Computed values

Compound	Case	Functional	Remark	Step dipole moment per period (positive if it lowers the work function) [D]
CoSi2	open [11-2] step on the (111) surface, fluorite structure, unreconstructed, full Si-Co-Si trilayer termination, stoichiometric single-layer step on vicinal (153), terrace width 5.6 Å, second most stable edge in PBEsol at midpoint chemical potentials, lowest-coordinated edge atom 5-fold Si	r²SCAN+rVV10 on rescaled PBEsol geometries	such dipoles came out smaller than the few measured ones	0.254